crystal  symmetry  case  theory  substitution energy [eV]
Sr3Ga2Sn3  P21/m  Zn substituting for Sn (9-fold site), 1 in 12  r²SCAN  0.81
WC-type tantalum(III) nitride  -  Cd-on-Ta substitution (CdTa), 1 out of 18  r²SCAN  5.59
Hf2SnGeO8  Pm, #6  N-on-O substitution (NO) (site 5 of 8), 1 out of 16  SevenNet-l3i5 (machine-learned potential)  5.29
Mg2ZrTiO6  P4mm, #99  vanadium-on-Ti substitution, 1 out of 4  GGA-PBEsol  2.21